Simulation summary

1. CsVMo2O8, (10-10) film, about 15 Å thick, with W for the outermost Mo: HSE06 ionization potential 4.86 eV
2. InGa2 (space group Fd-3m, #227), mercury substituting for indium (Hg_In), 1-in-8 replacement: HSEsol (remark: doubtful) density of states within about 0.4 eV of the Fermi level 0.394 states/eV per atom